Simulation summary

- Y on Cu's site in amorphous Cu50Zr50, mean over sites: PBEsol on r2SCAN geometries (remark: not checked against measurements; a learned potential made the glass; some hops differ from the host atom's; only 1 site gave a value; sites were chosen for an easy hop of the host's atom) dopant–vacancy pair binding energy, adjacent Cu vacancy, positive if attractive -0.13 eV